Calculated properties

- NaBaSrO6At in F-43m: hybrid DFT (HSE06) (remark: doubtful: the cell and its end members may not have kept one structure) energy of mixing ΔE_mix (reference states: NaBa2O6At and NaSr2O6At, both in space group Fm-3m) 4.625 meV per atom